Computed values

[r2SCAN+rVV10] ZrHSI in R3m: electron mass (in the ab plane) = 2.1 m_e, electron mass (along c) = 0.54 m_e
[r²SCAN] CaCoAgGe in P4/nmm: wavelength (dip in reflectance) = 440 nm, reflectance (dip in reflectance) = 40 %
[r2SCAN+rVV10] TlPmGeCl6 in P-31c: distance to the next valence band = 0.26 eV
[r²SCAN] Mn2Fe4GeSi in P-4m2: interband ε2 (3 eV) = 14, interband ε2 (5 eV) = 8.0
[r²SCAN] Ca3Fe4Si4 in I-43m: Curie Weiss temperature = 357 K
[r²SCAN] YPt4CuGa2 in R-3m: colour CIELAB (L*) = 82, colour CIELAB (a*) = 2, colour CIELAB (b*) = 7, colour CIELAB (C*) = 8
[r²SCAN] Ti2CuH2 in I4/mmm: reflectance (450 nm) = 41 %, reflectance (550 nm) = 46 %, reflectance (633 nm) = 51 %, reflectance (650 nm) = 52 %
[r2SCAN+rVV10] C19H12INO in P2_1: volume = 10.9 Å³/atom
[r²SCAN] Fe5Ni7 in C2/m: magnetisation = 1.68 T, spin polarisation at Fermi level = -57 %
[r²SCAN] LaAcCuS4 in P21/m: unscreened plasma energy of free electrons = 2.86 eV, least unscreened plasma energy over polarisations = 0.07 eV, interband onset = 1.12 eV, sunlight absorbed by an opaque piece = 69 %, daylight through a 10 nm film = 75 %, width of hyperbolic range = 1.28 eV
[r²SCAN] Ag2Zn2Ga in P4/mbm: reflectance (450 nm) = 80 %, reflectance (550 nm) = 82 %, reflectance (633 nm) = 84 %, reflectance (650 nm) = 85 %
[r2SCAN+rVV10] Tl2GaBr3 in Immm: field gradient Vzz (Tl) = 1.96 ×10²¹ V/m², field gradient's asymmetry (Tl) = 0.46, field gradient Vzz (Ga) = 1.29 ×10²¹ V/m², field gradient's asymmetry (Ga) = 0.40, quadrupole coupling size (Ga) = 5.31 MHz, highest NQR line (Ga) = 2.73 MHz
[r²SCAN] RhPd5In6 in Cmmm: reflectance (450 nm) = 41 %, reflectance (550 nm) = 36 %, reflectance (633 nm) = 45 %, reflectance (650 nm) = 51 %
[r²SCAN] Ca3Ga2Sn2 in C2/m: plasma frequency = 3.20 eV, rms Fermi velocity = 5.94 ×10⁵ m/s, resistivity times mean free path = 29.9 ×10⁻¹⁶ Ω m², lowest plasma frequency = 2.08 eV, highest plasma frequency = 4.15 eV, resistivity times mean free path along best axis = 19.4 ×10⁻¹⁶ Ω m²
[r²SCAN] EuNi9Ge4 in I4/mcm: mean Bader basin volume (Eu) = 18.0 Å³, mean Bader basin volume (Ni) = 11.9 Å³, mean Bader basin volume (Ge) = 14.2 Å³
[r²SCAN] La2Pt5Zn5 in Pmmm: colour CIELAB (L*) = 80, colour CIELAB (a*) = 0.00, colour CIELAB (b*) = 12, colour CIELAB (C*) = 12
[r²SCAN] HfTaCAs in P6_3mc: resistivity times mean free path along worst axis = 44.9 ×10⁻¹⁶ Ω m²
[r²SCAN] CaIrAl in Pbcm: reflectance (450 nm) = 49 %, reflectance (550 nm) = 52 %, reflectance (633 nm) = 52 %, reflectance (650 nm) = 52 %
[r2SCAN+rVV10 shifted to the HSE06 gap] Cs2ZrCl8 in C2/m: refractive index at long wavelengths = 1.76, electronic permittivity = 3.08, refractive index at 589 nm = 1.80, birefringence at long wavelengths = 0.185, birefringence at 589 nm = 0.222, Abbe number = 23
[r²SCAN] bismuth magnesium titanate (Bi2MgTiO6) in P4mm: formation energy = -2.20 eV/atom
[r²SCAN] EuZnGe in P6_3/mmc: site moments (Eu) = 6.82 μB, site moments (Ge) = -0.06 μB
[r²SCAN] niobium gallium carbide (Nb2GaC) in R-3m: mean Bader charge (Nb) = 1.30 e, mean Bader charge (Ga) = -0.73 e, mean Bader charge (C) = -1.87 e
[r²SCAN] Ca2LaTaO6 in Pc: field gradient Vzz (La) = -13.8 ×10²¹ V/m², field gradient's asymmetry (La) = 0.45, quadrupole coupling size (La) = 69.0 MHz, highest NQR line (La) = 14.5 MHz, field gradient Vzz (Ta) = -7.21 ×10²¹ V/m², field gradient's asymmetry (Ta) = 0.80
[r2SCAN+rVV10 shifted to the HSE06 gap] AuAmBr6 in C2/m: refractive index at long wavelengths = 2.49, electronic permittivity = 6.19, refractive index at 589 nm = 2.57, birefringence at long wavelengths = 0.556, birefringence at 589 nm = 1.144, onset of direct absorption at 1 per μm = 1.26 eV
[r2SCAN+U shifted to the HSE06 gap] LiVF4 in P2/c: onset of direct absorption at 1 per μm = 3.66 eV, computed onset above band gap = 0.07 eV, onset of direct absorption at 10 per μm = 7.14 eV, direct absorption at 589 nm = 0.00 per μm, efficiency of an ideal solar cell 0.5 μm thick by direct absorption = 0.6 %
[r²SCAN] Am2ClF6 in C2/m: formation energy = -3.51 eV/atom
[r²SCAN] SrPtCuAl5 in Imm2: interband ε2 (0.5 eV) = 26, interband ε2 (0.75 eV) = 35, interband ε2 (1 eV) = 29, interband ε2 (1.25 eV) = 27, interband ε2 (1.5 eV) = 24, interband ε2 (2 eV) = 24
[r²SCAN] Pd2ZnIn in P4/mmm: absorption of a small sphere in water (400 to 700 nm) = 30 μm²/μm³, absorption of a small sphere in water (700 to 1350 nm) = 3.1 μm²/μm³
[r2SCAN+rVV10] LiInTeSe in I212121: field gradient Vzz (Li) = -0.075 ×10²¹ V/m², field gradient's asymmetry (Li) = 0.06, quadrupole coupling size (Li) = 0.073 MHz, highest NQR line (Li) = 0.036 MHz, field gradient Vzz (In) = -2.00 ×10²¹ V/m², field gradient's asymmetry (In) = 0.29
[r²SCAN] Sc2Pd2Ag in C2/c: interband ε2 (3 eV) = 11, interband ε2 (5 eV) = 8.4
[r²SCAN] La6Ir4Pd in I-42m: mean interband ε2 from 800 to 2500 nm = 30
[r2SCAN+rVV10] Na2AgGdBr6 in C2: band centre from the valence band top (filled shells, Br 4p) = -2.16 eV